Computed values

formula & space group & case & functional & result & experimental value \\
\hline
tetragonal F4 Pb1(001) & I4/mmm & - & HSE06, with the vacuum from r2SCAN+rVV10 & HSE06 ionisation potential (IP) 12.16 eV; E$_{vac}$ − E$_C$ (HSE06) 8.48 eV & - \\
tetragonal Cd2 Cl7 Rb3(001) & I4/mmm & - & HSE06, with the vacuum from r2SCAN+rVV10 & HSE06 ionisation potential (IP) 6.92 eV; E$_{vac}$ − E$_{CBM}$ (HSE06, most stable face) 2.99 eV & - \\
trigonal Se1 Te1 W1(0001) & P-3m1 & - & HSE06, with the vacuum from r2SCAN+rVV10 & HSE06 ionisation potential (IP) 5.20 eV; E$_{vac}$ − E$_C$ (HSE06) 4.06 eV & - \\
tetragonal I1 La1 O1(001) & P4/nmm & - & HSE06, with the vacuum from r2SCAN+rVV10 & HSE06 ionisation potential (IP) 6.94 eV; E$_{vac}$ − E$_{CBM}$ (HSE06, most stable face) 2.53 eV & - \\
monoclinic Bi1 O2 Tl1(010) & C2/c & - & HSE06, with the vacuum from r2SCAN & HSE06 ionisation potential (IP) 4.81 eV; E$_{vac}$ − E$_C$ (HSE06) 2.65 eV & - \\
CuAlSiSe4 & I-4 & (001) surface & HSE06, with the vacuum from r2SCAN+rVV10 & HSE06 ionisation potential (IP) 5.46 eV; E$_{vac}$ − E$_{CBM}$ (HSE06, most stable face) 3.30 eV & - \\
Sc2O2S & P-3m1 & (01-11) surface & HSE06, with the vacuum from r2SCAN & HSE06 ionisation potential (IP) 6.03 eV; E$_{vac}$ − E$_C$ (HSE06) 2.83 eV & - \\
monoclinic I1 O1 Sc1(100) & C2/m & - & HSE06, with the vacuum from r2SCAN+rVV10 & HSE06 ionisation potential (IP) 6.35 eV; E$_{vac}$ − E$_{CBM}$ (HSE06, most stable face) 3.26 eV & - \\
cubic Ge1 Pt1 Zr1(110) & F-43m & - & HSE06, with the vacuum from r2SCAN+rVV10 & HSE06 ionisation potential (IP) 4.53 eV; E$_{vac}$ − E$_C$ (HSE06) 2.94 eV & - \\
Pb3V2O8Cl2 & P2/c & (100) surface & HSE06, with the vacuum from r2SCAN+rVV10 & HSE06 ionisation potential (IP) 7.89 eV; E$_{vac}$ − E$_{CBM}$ (HSE06, most stable face) 6.00 eV & - \\
HgGa2S4 & I-42m & (100) surface & HSE06, with the vacuum from r2SCAN+rVV10 & HSE06 ionisation potential (IP) 6.98 eV; E$_{vac}$ − E$_C$ (HSE06) 4.42 eV & - \\
triclinic Cr1 O9 S1 U1(100) & P-1 & - & HSE06, with the vacuum from r2SCAN+rVV10 & HSE06 ionisation potential (IP) 9.92 eV; E$_{vac}$ − E$_{CBM}$ (HSE06, most stable face) 6.04 eV & - \\
Hg2GeS4 & I-4 & (001) surface & HSE06, with the vacuum from r2SCAN+rVV10 & HSE06 ionisation potential (IP) 6.47 eV; E$_{vac}$ − E$_{CBM}$ (HSE06, most stable face) 4.46 eV & - \\
hexagonal Br3 Cd1 Cs1(10-10) & P6$_3$/mmc & - & HSE06, with the vacuum from r2SCAN+rVV10 & HSE06 ionisation potential (IP) 6.44 eV; E$_{vac}$ − E$_{CBM}$ (HSE06, most stable face) 2.28 eV & - \\
Zn2P2Se6 & R-3 & (0001) surface, against: water & HSE06, with the vacuum from r2SCAN+rVV10 & HSE06 ionisation potential (IP) 6.06 eV; E$_{vac}$ − E$_C$ (HSE06) 3.69 eV & - \\
triclinic Cl2 Mo2 O5(001) & P-1 & - & HSE06, with the vacuum from r2SCAN+rVV10 & HSE06 ionisation potential (IP) 9.17 eV; E$_{vac}$ − E$_{CBM}$ (HSE06, most stable face) 6.49 eV & - \\
tetragonal I1 Tl1(001) & I4/mmm & - & HSE06, with the vacuum from r2SCAN+rVV10 & HSE06 ionisation potential (IP) 5.79 eV; E$_{vac}$ − E$_{CBM}$ (HSE06, most stable face) 3.07 eV & I1 Tl1 (Cmcm): ionisation energy 5.6 eV (photoelectric emission), electron affinity 3 eV (p-type) \\
triclinic Cr1 O9 Se1 U1(110) & P-1 & - & HSE06, with the vacuum from r2SCAN+rVV10 & HSE06 ionisation potential (IP) 9.60 eV; E$_{vac}$ − E$_{CBM}$ (HSE06, most stable face) 6.02 eV & - \\
delta-UO$_3$(100) & - & - & HSE06, with the vacuum from r2SCAN+rVV10 & HSE06 ionisation potential (IP) 7.93 eV; E$_{vac}$ − E$_{CBM}$ (HSE06, most stable face) 4.68 eV & - \\
β-Cu$_2$HgI$_4$(101) & - & - & HSE06, with the vacuum from r2SCAN+rVV10 & HSE06 ionisation potential (IP) 5.91 eV; E$_{vac}$ − E$_{CBM}$ (HSE06, most stable face) 4.05 eV & - \\
orthorhombic Cu2 Pb1 S4 Si1(110) & Pmn2$_1$ & against: CdTe & HSE06, with the vacuum from r2SCAN+rVV10 & HSE06 ionisation potential (IP) 4.95 eV; E$_{vac}$ − E$_C$ (HSE06) 2.80 eV & - \\
monoclinic Nb1 O5 Ta1(010) & Cm & - & HSE06, with the vacuum from r2SCAN+rVV10 & HSE06 ionisation potential (IP) 7.69 eV; E$_{vac}$ − E$_{CBM}$ (HSE06, most stable face) 4.05 eV & - \\
alpha-Ga$_2$O$_3$(0001) & R-3c & against: GaAs & HSE06, with the vacuum from r2SCAN+rVV10 & HSE06 ionisation potential (IP) 7.76 eV; E$_{vac}$ − E$_C$ (HSE06) 3.06 eV & Ga2O3 (C2/m): electron affinity 4 eV (approximate) \\
orthorhombic Al1 Cu1 S1 Se1(010) & Pmc2$_1$ & - & HSE06, with the vacuum from r2SCAN+rVV10 & HSE06 ionisation potential (IP) 5.52 eV; E$_{vac}$ − E$_{CBM}$ (HSE06, most stable face) 3.22 eV & - \\
tetragonal Bi2 Cl2 O4 Th1(001) & I4/mmm & - & HSE06, with the vacuum from r2SCAN+rVV10 & HSE06 ionisation potential (IP) 8.24 eV; E$_{vac}$ − E$_C$ (HSE06) 4.96 eV & - \\
double perovskite Sr$_2$AlTaO$_6$(100) & - & against: InP & HSE06, with the vacuum from r2SCAN & HSE06 ionisation potential (IP) 5.91 eV; E$_{vac}$ − E$_C$ (HSE06) 0.67 eV & - \\
rhombohedral O6 Te1 W1(10-11) & R-3 & - & HSE06, with the vacuum from r2SCAN+rVV10 & HSE06 ionisation potential (IP) 8.09 eV; E$_{vac}$ − E$_{CBM}$ (HSE06, most stable face) 4.64 eV & - \\
BiIO6 & R3 & (11-26) surface & HSE06, with the vacuum from r2SCAN+rVV10 & HSE06 ionisation potential (IP) 9.47 eV; E$_{vac}$ − E$_{CBM}$ (HSE06, most stable face) 6.90 eV & - \\
NbIBr & F-43m & (100) surface & HSE06, with the vacuum from r2SCAN & HSE06 ionisation potential (IP) 4.91 eV; E$_{vac}$ − E$_C$ (HSE06) 2.82 eV & - \\
Li2PdCl6 & Fddd & (111) surface & HSE06, with the vacuum from r2SCAN+rVV10 & HSE06 ionisation potential (IP) 8.49 eV; E$_{vac}$ − E$_C$ (HSE06) 5.87 eV & - \\
chalcopyrite CuAlTe$_2$(110) & - & - & HSE06, with the vacuum from r2SCAN+rVV10 & HSE06 ionisation potential (IP) 5.42 eV; E$_{vac}$ − E$_{CBM}$ (HSE06, most stable face) 3.15 eV & - \\
Sc2O2Se & P-3m1 & (01-11) surface & HSE06, with the vacuum from r2SCAN+rVV10 & HSE06 ionisation potential (IP) 5.27 eV; E$_{vac}$ − E$_C$ (HSE06) 3.16 eV & - \\